First-principles data

- hydroxylated (101) face of α-cristobalite SiO₂ with 4.9 OH nm⁻² present as single silanols, band of the Sn-O stretch of OH bonded to Hf and Sn (one mode per cell) at the reacting site after the step Sn-O-H* + HfCl4 → Sn-O-HfCl3* + HCl (earlier: SnCl4 binds at O-H and loses Cl as HCl, then H2O replaces the grafted group's Cl with OH, releasing HCl (three times)), 1.6 nm² per periodic cell: GGA-PBEsol (remark: the product may have lower forms) mean length of the bonds involved in the stretch 2.100 Å